Computed values

formula, space group, case, method, remark, result, experiment
Ga2AlSb3, Cmc21, "P substituting for Sb (next to 2 Al and 2 Ga), 1 in 24", HSE06, -, theoretical widest gap in the density of states around E_F 0.974 eV; theoretical energy gap between occupied and unoccupied states 0.974 eV, -
BiInF6, R-3, "neutral In vacancy, 32-atom cell", HSE06, -, theoretical widest gap in the density of states around E_F 3.114 eV; theoretical energy gap between occupied and unoccupied states 1.571 eV; total magnetization of the cell 3 μB; largest local spin magnetic moment μ_spin 0.287 μB, -
Al2 C1 O1, "P4̄m2, no. 115", -, WC, -, theoretical widest gap in the density of states around E_F 0.946 eV; theoretical energy gap between occupied and unoccupied states 0.946 eV, -
cinnabar (HgS), "P3₂21, no. 154", "substitutional selenium on the mercury site, 1 in 12", r2SCANh, -, theoretical widest gap in the density of states around E_F 1.839 eV; theoretical energy gap between occupied and unoccupied states 1.839 eV, "undoped HgS (hexagonal, P3121): band gap 2.0 eV (300 K)"
I2 S1 Sb2 Se1, "Pm, no. 6", "neutral selenium-on-iodine antisite (3-fold site), 24-atom cell", HSE06+D3(BJ), -, theoretical widest gap in the density of states around E_F 1.342 eV; theoretical energy gap between occupied and unoccupied states 0.000 eV, -
Ge8 S3 Se4 Te1, "Pm, no. 6", -, HSE06, -, theoretical widest gap in the density of states around E_F 1.359 eV; theoretical energy gap between occupied and unoccupied states 1.359 eV, -
SrCoO6At, P312, "neutral O interstitial, 27-atom cell", DD-RSH-CAM, doubtful, theoretical widest gap in the density of states around E_F 3.146 eV, -
chalcopyrite AgInS₂, "I4̄2d, no. 122", "substitutional tungsten on the indium site, 1 in 8", vdW-DF-cx, -, theoretical widest gap in the density of states around E_F 0.769 eV; theoretical energy gap between occupied and unoccupied states 0.000 eV, "undoped AgInS2 (chalcopyrite, I-42d): band gap 1.87 eV (direct)"
Cd1 S2 Se4 Zn5, "P3m1, no. 156", -, r2SCAN, -, theoretical widest gap in the density of states around E_F 1.789 eV; theoretical energy gap between occupied and unoccupied states 1.789 eV, -
Mo2 S3 Te1, "C2/m, no. 12", "neutral molybdenum-on-tellurium antisite, 24-atom cell", HLE16, "doubtful: the moment doesn't fit the electron count, so bands are partly filled on this k-mesh", theoretical widest gap in the density of states around E_F 0.239 eV; theoretical energy gap between occupied and unoccupied states 0.000 eV, -
monoclinic HfO₂, -, "substitutional arsenic on the oxygen site (3-fold site), 1 in 16", HSE06, -, theoretical widest gap in the density of states around E_F 1.703 eV; theoretical energy gap between occupied and unoccupied states 1.703 eV; total magnetization of the cell 1 μB; largest local spin magnetic moment μ_spin 0.422 μB, "undoped HfO2 (monoclinic, P21/c): band gap 5.7 eV"
Ga2 S1 Se2, "I4₁md, no. 109", -, HSE06, -, theoretical widest gap in the density of states around E_F 2.837 eV; theoretical energy gap between occupied and unoccupied states 2.837 eV, -
MgAl2Se4, P-42m, "neutral Al-on-Mg antisite, 28-atom cell", PBEsol, -, theoretical widest gap in the density of states around E_F 1.867 eV; theoretical energy gap between occupied and unoccupied states 0.000 eV, -
hafnium zirconium tin sulfide (HfZrSnS₆), -, "substitutional titanium on the tin site in a sheet, 1 in 4", vdW-DF3-opt2, -, theoretical widest gap in the density of states around E_F 0.724 eV; theoretical energy gap between occupied and unoccupied states 0.724 eV, -
B1 Ga3 N3 P1, "P3m1, no. 156", "neutral phosphorus vacancy, 32-atom cell", HSE06, -, theoretical widest gap in the density of states around E_F 0.838 eV; theoretical energy gap between occupied and unoccupied states 0.838 eV; total magnetization of the cell 1 μB; largest local spin magnetic moment μ_spin 0.152 μB, -
Cs3 F1 H2, "P3̄m1, no. 164", "neutral cesium vacancy (next to 6 H), 24-atom cell", revTPSS, -, theoretical widest gap in the density of states around E_F 3.436 eV; theoretical energy gap between occupied and unoccupied states 0.000 eV, -